First-principles data

Calculations on the (11-20) face of V$_{2}$Cu$_{3}$Sb$_{4}$ (space group P6$_{3}$/mmc) with r²SCAN yield a work function Φ of 4.56 eV.